When the (11-20) Co3Pd2Ni3 surface in R3m, No. 160 (3.8 Å thick film) is calculated with r2SCAN+rVV10 (remark: doubtful), the spin polarisation near the Fermi level is -54.44 %.
When a neutral Ni monovacancy (site 2 of 3) in CoNi3Al2 in P4mm, No. 99 (24-atom host supercell) is calculated with DFT-PBEsol, the spin polarisation near the Fermi level is -24.72 % and the largest spin moment on one atom is 0.856 μB.
We ran optPBE-vdW on a Ge-for-Al substitution in Heusler NbCo2Al in Fm-3m, No. 225 (1 in every 8 substituted) (remark: doubtful: the average over energy may be far from the value at the Fermi level itself, and can even change the other way) and found that its spin polarisation near the Fermi level is -2.70 %.
When a S-for-O substitution (next to 2 Sc, 1 V and 1 Zn) in ScZnVO4 in Imma, No. 74 (1 in every 16 substituted) is calculated with r2SCAN+D3(BJ)-ATM, the spin polarisation near the Fermi level is 99.96 %, the net spin moment of the cell is 8 μB and the largest spin moment on one atom is 1.663 μB.
When an Ir-for-Co substitution (site 2 of 3) in Co5Cu2Al7 in P4/mmm, No. 123 (20% Ir substitution) is calculated with hybrid DFT (HSE06), the spin polarisation near the Fermi level is -3.78 %, the net spin moment of the cell is 3.02 μB and the largest spin moment on one atom is 1.128 μB.
When the (11-20) CoAg3Cu2 surface in P3m1, No. 156 (4.1 Å thick film) is calculated with hybrid DFT (HSE06), the spin polarisation near the Fermi level is -6.34 % and the largest spin moment on one atom is 2.071 μB.
We ran DFT (r2SCAN) on a neutral Mg monovacancy (site 1 of 2) in Mg7TiH16 in Fm-3m, No. 225 (24-atom host supercell) (remark: doubtful) and found that its spin polarisation near the Fermi level is 51.02 %.
When the (10-10) surface of EuHgPb in P63mc (12.9 Å film) is calculated with HSEsol, the spin polarisation near the Fermi level is 40.89 % and the largest spin moment on one atom is 7.048 μB.
When a Fe-for-Co substitution (8-fold site) in Co4Ga3Ge in P4/mmm, No. 123 (1 in every 16 substituted) is calculated with DFT (r2SCAN) (remark: doubtful: the average over energy may be far from the value at the Fermi level itself, and can even change the other way), the spin polarisation near the Fermi level is 6.85 %.
We ran DFT (r2SCAN) on a neutral Bi antisite on the Y site (11-fold site) in Y6CuBi2 in P31m, No. 157 (27-atom host supercell) and found that its spin polarisation near the Fermi level is 18.52 %.
When a Ge-for-C substitution (next to 6 Cr) in TaCrGaC in P-3m1, No. 164 (1 in every 8 substituted) is calculated with DFT (r2SCAN), the spin polarisation near the Fermi level is 31.57 %, the net spin moment of the cell is 16.14 μB and the largest spin moment on one atom is 2.463 μB.
We ran DFT (r2SCAN) on Ni3Pt5Pd6Al2 in C2 and found that its spin polarisation near the Fermi level is -39.23 %, its largest spin moment on one atom is 0.912 μB and its energy of mixing from Pt4Pd3Al and Ni4Pd3Al in the I4/mmm structure is -24.90 meV/atom.
When the (110) surface of CrZn4 in I4/m (8.4 Å film) is calculated with DFT (r2SCAN) (remark: doubtful), the spin polarisation near the Fermi level is -24.81 %.
When a neutral O monovacancy (next to 2 Bi) in Ba4FeBi3O12 in Im-3m, No. 229 (40-atom host supercell) is calculated with DFT-PBEsol (remark: doubtful), the spin polarisation near the Fermi level is -13.79 % and the net spin moment of the cell is 7.426 μB.
When neutral interstitial Li in trigonal GdH3 (24-atom host supercell) is calculated with DFT (r2SCAN) (remark: doubtful), the spin polarisation near the Fermi level is -0.10 %.
When Ru2Ni3Pt5Pd2 in Imm2, No. 44 is calculated with hybrid DFT (HSE06), the spin polarisation near the Fermi level is -26.56 % and the largest spin moment on one atom is 2.041 μB.